Formula  Case  Method  Remark  Core-level Co 2p3/2 binding-energy shift (relative to the substrate's own line) [eV]
bare CoSi2(111), ending in a Si-Co-Si trilayer  surface Co atom (bonded to 7 Si, and to Si of the adsorbate; 0.4 Å below the adsorbate-free surface's top heavy atom) beside reacted SiMeCl3 (split into CH3Cl2Si (on Co and Si) and Cl (on Co and Si)), coverage 0.91 per nm²  PBEsol ΔSCF on r2SCAN+rVV10 geometries  its lab check passed, but had no case like this; other products may be lower  0.24
bare (0001)-oriented cobalt surface  surface Co atom (bonded to 9 Co, and to 2 O of the adsorbate; 0.2 Å above the adsorbate-free surface's top heavy atom) beside reacted H2O2 (split into 2 × OH (on Co)), coverage 1.19 per nm²  PBEsol ΔSCF on r2SCAN+rVV10 geometries  other products may be lower; about the mean of a spin-split line  -0.17